First-principles data

crystal, symmetry, case, theory, volume [Å³/atom]
BaAl2ZrO6, P21/c, +1.2% biaxial strain in the (001) plane, DFT-PBEsol, 13.7